Simulation summary

At the Boltzmann equation in the hybrid HSE06, with Bi's mass set to 70 level, BiGa₂S₄ [P4/nnc, tetragonal] (temperature: 300, mass of: Bi, mass: 70.0) shows a share of the lattice thermal conductivity that is tunnelling between modes at 300 K by the Boltzmann equation in HSE06, with one element's mass changed of 5.62 %, a share of the heat-carrying phonons' scattering that is by four-phonon collisions at 300 K by the Boltzmann equation in HSE06, with one element's mass changed of 8.8 %, a free path beyond which half of the heat is carried at 300 K by the Boltzmann equation in HSE06, with one element's mass changed of 60.0 nm, a lattice thermal conductivity along a at 300 K by the Boltzmann equation in HSE06, with one element's mass changed of 3.73 W/(m K), a lattice thermal conductivity along b at 300 K by the Boltzmann equation in HSE06, with one element's mass changed of 3.73 W/(m K) and a lattice thermal conductivity along c at 300 K by the Boltzmann equation in HSE06, with one element's mass changed of 6.66 W/(m K).

At the Boltzmann equation in the hybrid HSE06, with Se's mass set to 32.1 level, neodymium oxyselenide [P3̄m1, trigonal] (temperature: 300, mass of: Se, mass: 32.1) shows a share of the lattice thermal conductivity that is tunnelling between modes at 300 K by the Boltzmann equation in HSE06, with one element's mass changed of 1.00 %, a share of the heat-carrying phonons' scattering that is by four-phonon collisions at 300 K by the Boltzmann equation in HSE06, with one element's mass changed of 4.0 %, a free path beyond which half of the heat is carried at 300 K by the Boltzmann equation in HSE06, with one element's mass changed of 65.3 nm, a lattice thermal conductivity along a at 300 K by the Boltzmann equation in HSE06, with one element's mass changed of 13.47 W/(m K), a lattice thermal conductivity along b at 300 K by the Boltzmann equation in HSE06, with one element's mass changed of 13.47 W/(m K) and a lattice thermal conductivity along c at 300 K by the Boltzmann equation in HSE06, with one element's mass changed of 9.94 W/(m K).

According to Boltzmann equation in the hybrid HSE06, with Hg's mass set to 65.4, MgHgZn2S4 [I-42m] (temperature: 300, mass of: Hg, mass: 65.4) has a share of the lattice thermal conductivity that is tunnelling between modes at 300 K by the Boltzmann equation in HSE06, with one element's mass changed of 1.86 %, a share of the heat-carrying phonons' scattering that is by four-phonon collisions at 300 K by the Boltzmann equation in HSE06, with one element's mass changed of 18.5 %, a free path beyond which half of the heat is carried at 300 K by the Boltzmann equation in HSE06, with one element's mass changed of 155.8 nm, a lattice thermal conductivity along a at 300 K by the Boltzmann equation in HSE06, with one element's mass changed of 7.88 W/(m K), a lattice thermal conductivity along b at 300 K by the Boltzmann equation in HSE06, with one element's mass changed of 7.88 W/(m K) and a lattice thermal conductivity along c at 300 K by the Boltzmann equation in HSE06, with one element's mass changed of 6.77 W/(m K).

At the Boltzmann equation in the hybrid HSE06, with V's mass set to 74.9 level, Mg2VN3 [Cmc21] (temperature: 300, mass of: V, mass: 74.9) shows a share of the lattice thermal conductivity that is tunnelling between modes at 300 K by the Boltzmann equation in HSE06, with one element's mass changed of 0.97 %, a share of the heat-carrying phonons' scattering that is by four-phonon collisions at 300 K by the Boltzmann equation in HSE06, with one element's mass changed of 2.8 %, a free path beyond which half of the heat is carried at 300 K by the Boltzmann equation in HSE06, with one element's mass changed of 100.2 nm, a lattice thermal conductivity along a at 300 K by the Boltzmann equation in HSE06, with one element's mass changed of 30.05 W/(m K), a lattice thermal conductivity along b at 300 K by the Boltzmann equation in HSE06, with one element's mass changed of 33.90 W/(m K) and a lattice thermal conductivity along c at 300 K by the Boltzmann equation in HSE06, with one element's mass changed of 35.41 W/(m K).

At the Boltzmann equation in the hybrid HSE06, with Zn's mass set to 27 level, zinc aluminate spinel [Fd3̄m, cubic] (temperature: 300, grain: 20, mass of: Zn, mass: 27.0) shows a share of the lattice thermal conductivity that is tunnelling between modes at 300 K by the Boltzmann equation in HSE06, with one element's mass changed of 2.84 %, a share of the heat-carrying phonons' scattering that is by four-phonon collisions at 300 K by the Boltzmann equation in HSE06, with one element's mass changed of 2.6 %, a free path beyond which half of the heat is carried at 300 K by the Boltzmann equation in HSE06, with one element's mass changed of 109.1 nm, a lattice thermal conductivity along a at 300 K by the Boltzmann equation in HSE06, with one element's mass changed of 35.82 W/(m K), a lattice thermal conductivity along b at 300 K by the Boltzmann equation in HSE06, with one element's mass changed of 35.82 W/(m K) and a lattice thermal conductivity along c at 300 K by the Boltzmann equation in HSE06, with one element's mass changed of 35.82 W/(m K).

According to Boltzmann equation in the hybrid HSE06, with S's mass set to 127.6, Cu2CdSnTe2S2 [C2] (temperature: 300, mass of: S, mass: 127.6) has a share of the lattice thermal conductivity that is tunnelling between modes at 300 K by the Boltzmann equation in HSE06, with one element's mass changed of 2.64 %, a share of the heat-carrying phonons' scattering that is by four-phonon collisions at 300 K by the Boltzmann equation in HSE06, with one element's mass changed of 14.7 %, a free path beyond which half of the heat is carried at 300 K by the Boltzmann equation in HSE06, with one element's mass changed of 76.3 nm, a lattice thermal conductivity along a at 300 K by the Boltzmann equation in HSE06, with one element's mass changed of 3.66 W/(m K), a lattice thermal conductivity along b at 300 K by the Boltzmann equation in HSE06, with one element's mass changed of 3.62 W/(m K) and a lattice thermal conductivity along c at 300 K by the Boltzmann equation in HSE06, with one element's mass changed of 3.83 W/(m K).

According to Boltzmann equation in the hybrid HSE06, with Be's mass set to 40, zincblende beryllium telluride (temperature: 300, mass of: Be, mass: 40.0) has a share of the lattice thermal conductivity that is tunnelling between modes at 300 K by the Boltzmann equation in HSE06, with one element's mass changed of 0.00 %, a share of the heat-carrying phonons' scattering that is by four-phonon collisions at 300 K by the Boltzmann equation in HSE06, with one element's mass changed of 10.0 %, a free path beyond which half of the heat is carried at 300 K by the Boltzmann equation in HSE06, with one element's mass changed of 276.6 nm, a lattice thermal conductivity along a at 300 K by the Boltzmann equation in HSE06, with one element's mass changed of 56.18 W/(m K), a lattice thermal conductivity along b at 300 K by the Boltzmann equation in HSE06, with one element's mass changed of 56.18 W/(m K) and a lattice thermal conductivity along c at 300 K by the Boltzmann equation in HSE06, with one element's mass changed of 56.18 W/(m K).

According to Boltzmann equation in the hybrid HSE06, with Hg's mass set to 65.4, CuHg2GaS4 [I-4] (temperature: 300, mass of: Hg, mass: 65.4) has a share of the lattice thermal conductivity that is tunnelling between modes at 300 K by the Boltzmann equation in HSE06, with one element's mass changed of 5.45 %, a share of the heat-carrying phonons' scattering that is by four-phonon collisions at 300 K by the Boltzmann equation in HSE06, with one element's mass changed of 29.6 %, a free path beyond which half of the heat is carried at 300 K by the Boltzmann equation in HSE06, with one element's mass changed of 102.8 nm, a lattice thermal conductivity along a at 300 K by the Boltzmann equation in HSE06, with one element's mass changed of 2.92 W/(m K), a lattice thermal conductivity along b at 300 K by the Boltzmann equation in HSE06, with one element's mass changed of 2.92 W/(m K) and a lattice thermal conductivity along c at 300 K by the Boltzmann equation in HSE06, with one element's mass changed of 2.83 W/(m K).

According to Boltzmann equation in the hybrid HSE06, with Sm's mass set to 65.4, SmAgO₂ [R3̄m, rhombohedral] (temperature: 300, mass of: Sm, mass: 65.4) has a share of the lattice thermal conductivity that is tunnelling between modes at 300 K by the Boltzmann equation in HSE06, with one element's mass changed of 0.76 %, a share of the heat-carrying phonons' scattering that is by four-phonon collisions at 300 K by the Boltzmann equation in HSE06, with one element's mass changed of 14.9 %, a free path beyond which half of the heat is carried at 300 K by the Boltzmann equation in HSE06, with one element's mass changed of 63.2 nm, a lattice thermal conductivity along a at 300 K by the Boltzmann equation in HSE06, with one element's mass changed of 14.85 W/(m K), a lattice thermal conductivity along b at 300 K by the Boltzmann equation in HSE06, with one element's mass changed of 14.85 W/(m K) and a lattice thermal conductivity along c at 300 K by the Boltzmann equation in HSE06, with one element's mass changed of 23.94 W/(m K).

At the Boltzmann equation in the hybrid HSE06, with Cu's mass set to 107.9 level, CuGa5Se8 [P-42m] (temperature: 300, mass of: Cu, mass: 107.9) shows a share of the lattice thermal conductivity that is tunnelling between modes at 300 K by the Boltzmann equation in HSE06, with one element's mass changed of 2.57 %, a share of the heat-carrying phonons' scattering that is by four-phonon collisions at 300 K by the Boltzmann equation in HSE06, with one element's mass changed of 9.1 %, a free path beyond which half of the heat is carried at 300 K by the Boltzmann equation in HSE06, with one element's mass changed of 95.0 nm, a lattice thermal conductivity along a at 300 K by the Boltzmann equation in HSE06, with one element's mass changed of 5.68 W/(m K), a lattice thermal conductivity along b at 300 K by the Boltzmann equation in HSE06, with one element's mass changed of 5.68 W/(m K) and a lattice thermal conductivity along c at 300 K by the Boltzmann equation in HSE06, with one element's mass changed of 3.30 W/(m K).

At the Boltzmann equation in the hybrid HSE06, with As's mass set to 121.8 level, CuPt-ordered Ga₀.₅Al₀.₅As (temperature: 300, mass of: As, mass: 121.8) shows a share of the lattice thermal conductivity that is tunnelling between modes at 300 K by the Boltzmann equation in HSE06, with one element's mass changed of 0.13 %, a share of the heat-carrying phonons' scattering that is by four-phonon collisions at 300 K by the Boltzmann equation in HSE06, with one element's mass changed of 11.3 %, a free path beyond which half of the heat is carried at 300 K by the Boltzmann equation in HSE06, with one element's mass changed of 550.2 nm, a lattice thermal conductivity along a at 300 K by the Boltzmann equation in HSE06, with one element's mass changed of 54.16 W/(m K), a lattice thermal conductivity along b at 300 K by the Boltzmann equation in HSE06, with one element's mass changed of 54.16 W/(m K) and a lattice thermal conductivity along c at 300 K by the Boltzmann equation in HSE06, with one element's mass changed of 48.58 W/(m K).

At the Boltzmann equation in the hybrid HSE06, with Pb's mass set to 118.7 level, PbZn₂SiN₄ [Pmn2₁, orthorhombic] (temperature: 300, mass of: Pb, mass: 118.7) shows a share of the lattice thermal conductivity that is tunnelling between modes at 300 K by the Boltzmann equation in HSE06, with one element's mass changed of 0.49 %, a share of the heat-carrying phonons' scattering that is by four-phonon collisions at 300 K by the Boltzmann equation in HSE06, with one element's mass changed of 3.8 %, a free path beyond which half of the heat is carried at 300 K by the Boltzmann equation in HSE06, with one element's mass changed of 390.3 nm, a lattice thermal conductivity along a at 300 K by the Boltzmann equation in HSE06, with one element's mass changed of 33.76 W/(m K), a lattice thermal conductivity along b at 300 K by the Boltzmann equation in HSE06, with one element's mass changed of 26.70 W/(m K) and a lattice thermal conductivity along c at 300 K by the Boltzmann equation in HSE06, with one element's mass changed of 34.08 W/(m K).

At the Boltzmann equation in the hybrid HSE06, with Be's mass set to 65.4 level, ZnBeO₂ [I4̄2d, tetragonal] (temperature: 300, mass of: Be, mass: 65.4) shows a share of the lattice thermal conductivity that is tunnelling between modes at 300 K by the Boltzmann equation in HSE06, with one element's mass changed of 2.00 %, a share of the heat-carrying phonons' scattering that is by four-phonon collisions at 300 K by the Boltzmann equation in HSE06, with one element's mass changed of 4.0 %, a free path beyond which half of the heat is carried at 300 K by the Boltzmann equation in HSE06, with one element's mass changed of 131.8 nm, a lattice thermal conductivity along a at 300 K by the Boltzmann equation in HSE06, with one element's mass changed of 31.01 W/(m K), a lattice thermal conductivity along b at 300 K by the Boltzmann equation in HSE06, with one element's mass changed of 31.01 W/(m K) and a lattice thermal conductivity along c at 300 K by the Boltzmann equation in HSE06, with one element's mass changed of 25.55 W/(m K).

At the Boltzmann equation in the hybrid HSE06, with Cd's mass set to 200.6 level, cadmium sulphide [P6₃mc, hexagonal] (temperature: 300, mass of: Cd, mass: 200.6) shows a share of the lattice thermal conductivity that is tunnelling between modes at 300 K by the Boltzmann equation in HSE06, with one element's mass changed of 3.51 %, a share of the heat-carrying phonons' scattering that is by four-phonon collisions at 300 K by the Boltzmann equation in HSE06, with one element's mass changed of 22.3 %, a free path beyond which half of the heat is carried at 300 K by the Boltzmann equation in HSE06, with one element's mass changed of 213.1 nm, a lattice thermal conductivity along a at 300 K by the Boltzmann equation in HSE06, with one element's mass changed of 9.17 W/(m K), a lattice thermal conductivity along b at 300 K by the Boltzmann equation in HSE06, with one element's mass changed of 9.17 W/(m K) and a lattice thermal conductivity along c at 300 K by the Boltzmann equation in HSE06, with one element's mass changed of 8.43 W/(m K).

At the Boltzmann equation in the hybrid HSE06, with Bi's mass set to 53 level, CdAlBiTe [R3m, rhombohedral] (temperature: 300, mass of: Bi, mass: 53.0) shows a share of the lattice thermal conductivity that is tunnelling between modes at 300 K by the Boltzmann equation in HSE06, with one element's mass changed of 0.53 %, a share of the heat-carrying phonons' scattering that is by four-phonon collisions at 300 K by the Boltzmann equation in HSE06, with one element's mass changed of 21.2 %, a free path beyond which half of the heat is carried at 300 K by the Boltzmann equation in HSE06, with one element's mass changed of 73.3 nm, a lattice thermal conductivity along a at 300 K by the Boltzmann equation in HSE06, with one element's mass changed of 7.76 W/(m K), a lattice thermal conductivity along b at 300 K by the Boltzmann equation in HSE06, with one element's mass changed of 7.76 W/(m K) and a lattice thermal conductivity along c at 300 K by the Boltzmann equation in HSE06, with one element's mass changed of 6.58 W/(m K).

According to Boltzmann equation in the hybrid HSE06, with Cu's mass set to 16, YCuOSe [P4/nmm] (temperature: 300, mass of: Cu, mass: 16.0) has a share of the lattice thermal conductivity that is tunnelling between modes at 300 K by the Boltzmann equation in HSE06, with one element's mass changed of 5.46 %, a share of the heat-carrying phonons' scattering that is by four-phonon collisions at 300 K by the Boltzmann equation in HSE06, with one element's mass changed of 13.1 %, a free path beyond which half of the heat is carried at 300 K by the Boltzmann equation in HSE06, with one element's mass changed of 6.9 nm, a lattice thermal conductivity along a at 300 K by the Boltzmann equation in HSE06, with one element's mass changed of 5.12 W/(m K), a lattice thermal conductivity along b at 300 K by the Boltzmann equation in HSE06, with one element's mass changed of 5.12 W/(m K) and a lattice thermal conductivity along c at 300 K by the Boltzmann equation in HSE06, with one element's mass changed of 1.71 W/(m K).

According to Boltzmann equation in the hybrid HSE06, with Zn's mass set to 200.6, AgZn₂AlS₄ [I4̄2m, tetragonal] (temperature: 300, mass of: Zn, mass: 200.6) has a share of the lattice thermal conductivity that is tunnelling between modes at 300 K by the Boltzmann equation in HSE06, with one element's mass changed of 1.74 %, a share of the heat-carrying phonons' scattering that is by four-phonon collisions at 300 K by the Boltzmann equation in HSE06, with one element's mass changed of 19.2 %, a free path beyond which half of the heat is carried at 300 K by the Boltzmann equation in HSE06, with one element's mass changed of 174.7 nm, a lattice thermal conductivity along a at 300 K by the Boltzmann equation in HSE06, with one element's mass changed of 5.54 W/(m K), a lattice thermal conductivity along b at 300 K by the Boltzmann equation in HSE06, with one element's mass changed of 5.54 W/(m K) and a lattice thermal conductivity along c at 300 K by the Boltzmann equation in HSE06, with one element's mass changed of 4.31 W/(m K).

At the Boltzmann equation in the hybrid HSE06, with Zn's mass set to 28 level, ZnBeSi₂N₄ [I4̄, tetragonal] (temperature: 300, grain: 20, mass of: Zn, mass: 28.0) shows a share of the lattice thermal conductivity that is tunnelling between modes at 300 K by the Boltzmann equation in HSE06, with one element's mass changed of 0.15 %, a share of the heat-carrying phonons' scattering that is by four-phonon collisions at 300 K by the Boltzmann equation in HSE06, with one element's mass changed of 1.9 %, a free path beyond which half of the heat is carried at 300 K by the Boltzmann equation in HSE06, with one element's mass changed of 198.3 nm, a lattice thermal conductivity along a at 300 K by the Boltzmann equation in HSE06, with one element's mass changed of 73.59 W/(m K), a lattice thermal conductivity along b at 300 K by the Boltzmann equation in HSE06, with one element's mass changed of 73.59 W/(m K) and a lattice thermal conductivity along c at 300 K by the Boltzmann equation in HSE06, with one element's mass changed of 90.56 W/(m K).

According to Boltzmann equation in the hybrid HSE06, with Ga's mass set to 114.8, Mg₂GaSbN₄ [Pmn2₁, orthorhombic] (temperature: 300, mass of: Ga, mass: 114.8) has a share of the lattice thermal conductivity that is tunnelling between modes at 300 K by the Boltzmann equation in HSE06, with one element's mass changed of 0.28 %, a share of the heat-carrying phonons' scattering that is by four-phonon collisions at 300 K by the Boltzmann equation in HSE06, with one element's mass changed of 2.6 %, a free path beyond which half of the heat is carried at 300 K by the Boltzmann equation in HSE06, with one element's mass changed of 331.1 nm, a lattice thermal conductivity along a at 300 K by the Boltzmann equation in HSE06, with one element's mass changed of 80.80 W/(m K), a lattice thermal conductivity along b at 300 K by the Boltzmann equation in HSE06, with one element's mass changed of 48.20 W/(m K) and a lattice thermal conductivity along c at 300 K by the Boltzmann equation in HSE06, with one element's mass changed of 61.61 W/(m K).